Calculated properties

r2SCAN predicts that HfTiZr₂Co₂Si₄ [C222, no. 21] has a Poisson's ratio (Hill) of 0.334, a longitudinal sound speed in the polycrystalline material of 5.730 km/s, a speed of sound (shear waves, polycrystal) of 2.864 km/s and a Θ_D (elastic) of 379.5 K.